Ti6Ge5 (Ibam), temperature: 1500, phases: crystal
functional: DFT (r2SCAN)
volume of the crystal at 1500 K from ab initio molecular dynamics: 16.78 Å³/atom